crystal	functional	remark	result
orthorhombic LaRh(010) on orthorhombic Ta₃N₅(001)	r2SCAN+rVV10	-	shortest distance across 2.09 Å; interface dipole -0.57 eV
P63/mmc WSe2(0001) on I4/mmm Sm2O2Te(101)	r2SCAN+rVV10	-	work of separation 0.46 J/m²; shortest distance across 3.13 Å; interface dipole 1.13 eV
cubic AgCl(110)/cubic La₂O₃(110) stack	r2SCAN+rVV10 with HSE06 band edges	-	valence offset (film less substrate) 0.60 eV; conduction offset (film less substrate) -1.95 eV
c-BN(110)/ScCu₂Ga interface	DFT (r2SCAN)	-	interface energy 2.70 J/m²
orthorhombic IrSi(010) on cubic NdPt₂(111)	r2SCAN+rVV10	-	work of separation 3.46 J/m²; shortest distance across 2.30 Å; contact potential 0.97 eV
crystalline V3TaC4 on amorphous HfO2 with 2 O/nm² between them	DFT (r2SCAN)	a learned potential made the glass	work function of the parted electrode 5.295 eV; unrelaxed work of separation 2.480 J/m²
RuAl(110) on an orthorhombic perovskite-type CaZrO₃(001) substrate	r2SCAN+rVV10	this method failed a lab check: a work of adhesion's change between two substrates	work of separation 1.47 J/m²; work of adhesion (at most twice the metal's surface energy) 1.47 J/m²; contact angle 117 degrees
4H-SiC(0001̄)/CaGe₂ interface	r2SCAN with HSE06 band edges	this method failed its lab check	electron barrier 2.92 eV; hole barrier 0.22 eV
hexagonal AlN(112̄0) on tetragonal TiAl(101)	r2SCAN+rVV10	this method missed its lab check	static permittivity of the film along the normal 7.85
monolayer phosphorene on Ti3C2Cl2	r2SCAN+rVV10 with HSE06 band edges	this method failed a lab check: a barrier's change between two contacts, against spectra	electron barrier 0.703 eV; hole barrier 0.814 eV
hexagonal Ti₅Si₃(0001) on GaSe(0001) (P6₃/mmc)	r2SCAN+rVV10	this method failed a lab check: work of separation	work of separation 1.69 J/m²
crystalline TcW deposited on a-HfO₂	DFT (r2SCAN)	a learned potential made the glass	work function of the parted electrode 4.053 eV; unrelaxed work of separation 2.664 J/m²
LaGe on 3C-SiC(110)	r2SCAN with HSE06 band edges	this method failed its lab check	electron barrier 0.75 eV; hole barrier 1.47 eV
tetragonal ZnGeAs₂(110)/tetragonal CdSiAs₂(110) stack	hybrid DFT (HSE06)	not checked against measurements	valence offset (film less substrate) 0.31 eV; conduction offset (film less substrate) -0.11 eV
AlAs₀.₀₆₂₅P₀.₇₅Sb₀.₁₈₇₅/In₀.₁₂₅Al₀.₈₇₅As₀.₂₅P₀.₇₅, coherently strained to (110)-oriented GaAs	HSE06 with spin–orbit coupling	-	electron barrier from the first layer into the second 0.118 eV; hole barrier from the first layer into the second 0.328 eV; theoretical first layer's gap 1.596 eV; theoretical second layer's gap 2.042 eV
O-terminated diamond(110)/HfNi₂Ga interface	DFT (r2SCAN)	-	interface energy -2.11 J/m²